Computed values

Calculations on Y$_2$RuIr [No. 123] with r²SCAN yield a magnetization M of 0.00 μB per atom. With GGA-PBEsol, we obtain for Hf$_{10}$SnO$_{21}$ [No. 2] a mass density of 9.81 g/cm³ and an energy relative to competing phases of 28 meV per atom. Calculations on Na$_2$InAlSe$_4$ [No. 121] with r²SCAN yield a mass density of 4.30 g/cm³, an energy relative to competing phases of 31 meV per atom and a cohesive energy E$_c$ of 3.38 eV per atom. With r²SCAN, we obtain for a (001)-oriented surface of CsKNa$_2$Li$_{12}$Si$_4$O$_{16}$ [No. 87] an ionization potential (IP) of 4.91 eV. Calculations on the (010) surface of TiRu2O6 [Cmmm] with r²SCAN yield a γ$_{surf}$ of 0.97 J m-2. Calculations on ZnGeN$_2$ [No. 115] with RPA on RPBE's orbitals, for r2SCAN's lowest face yield a surface energy in the random phase approximation of 2.01 J m-2. With r²SCAN, we obtain for orthorhombic BiVO$_4$ a shear elastic modulus of 37 GPa and a modulus of elasticity of 97 GPa. Calculations on ThTiO$_4$ [No. 88] (gap: HSE06, wavelength: 589, thickness: 500) with an independent-particle absorption spectrum (r2SCAN, shifted to HSE06's gap) yield a calculated absorption onset relative to the band gap of 0.11 eV, an index of refraction at 589 nm of 2.15 and a birefringence (λ = 589 nm) of 0.075. With r²SCAN, we obtain for Rb$_3$KPd$_2$Te$_2$O$_{10}$ [No. 11] a mass density of 5.55 g/cm³ and a cohesive energy E$_c$ of 3.78 eV per atom. With r²SCAN, we obtain for Zn3ScN3 [P-3m1] a magnetization M of 0.00 μB per atom. With r²SCAN, we obtain for Pr$_2$NiO$_4$ [No. 139] (remark: 4f moments left out) a highest magnetic moment on any atom of 1.50 Bohr magnetons, a magnetisation μ$_{0M}$ of 0.00 T and an energetic preference for ferromagnetism over the lowest-lying alternative ordering of -212 meV per magnetic atom. Calculations on the (102) surface of Cu3PSe4 [I-42m] with r2SCAN+rVV10 yield a γ$_{surf}$ of 0.49 J m-2. With r2SCAN+rVV10, we obtain for a neutral Ge vacancy in Cs2Ag3Cu3Ge8Si6S24 [P2] (Ge-rich) a defect formation energy of 2.28 eV. Calculations on a (001)-oriented surface of Pt$_3$CuAg$_5$ [No. 63] with r2SCAN+rVV10 yield a vacuum work function of 4.89 eV. Calculations on a (111)-oriented surface of Cs$_2$SrF$_4$ [No. 55] with r2SCAN+rVV10 yield a γ$_{surf}$ of 0.36 J m-2. With r²SCAN, we obtain for YIrO$_4$ [No. 14] an average volume per atom of 12.1 Å3/atom. Calculations on Zn$_4$CrN$_4$S [No. 82] with r2SCAN+rVV10 yield a magnetization M of 0.00 μB per atom. With r²SCAN, we obtain for a (221)-oriented surface of YNi$_4$Si [No. 65] (spin-unpolarized) a γ$_{surf}$ of 2.05 J m-2. With r2SCAN+rVV10, we obtain for Ta$_3$S$_2$ [No. 39] a formation enthalpy of -0.89 eV per atom. Calculations on a (110)-oriented surface of NaBa$_{24}$N$_8$F$_{23}$ [No. 8] with r²SCAN yield a γ$_{surf}$ of 0.28 J m-2. With the study of a defect in HSE06 (with r2SCAN's lattice and size correction), we obtain for a vacant O site in Nd$_2$O$_3$ [No. 164] (remark: 4f levels left out) a HSE06 donor ionization energy of 1.04 eV. With r2SCANh, we obtain for Ag16BiB15O32 [P1] an average volume per atom of 14.6 Å3/atom. Calculations on Ag$_2$CuVO$_4$ [No. 9] with HSE yield a calculated VBM–CBM gap of 2.03 eV. Calculations on SrNiO$_3$ [No. 185] with r2SCAN+U yield a bulk modulus K of 96 GPa.